When the GaNbTi₂ (221) surface (Cmcm, orthorhombic) is calculated with DFT-r2SCAN, the WF is 4.3 eV.

We ran r2SCAN+rVV10 on the Sn₄NaSe₅ (310) surface (I4/m, tetragonal) and found that its WF is 4.5 eV.